{"compound": "N occupying the oxygen site in amorphous 1:1:2 In-Ga-Zn oxide", "system": "at an O site originally bonded to Ga at 1.88 Å, Zn at 2.02 Å, Zn at 2.07 Å, Zn at 2.08 Å", "method": "HISS", "remark": "a learned potential made the glass; not checked against measurements, and a related check on crystals missed; one site in one model; may include the glass's own relaxation; includes a lasting rearrangement of the glass", "(1+/1-) CTL below the CBM [eV]": 1.99, "(1+/1-) CTL above the VBM [eV]": 1.48}
{"compound": "fluorine incorporated in place of oxygen in the amorphous InGaZnO4 network", "system": "at an O site originally bonded to Ga at 1.82 Å, Zn at 2.01 Å, In at 2.11 Å", "method": "HISS", "remark": "a learned potential made the glass; not checked against measurements; one site in one model; the ion has left its site, so it's more like an interstitial near a neutral vacancy", "(1+/1-) CTL below the CBM [eV]": -0.10}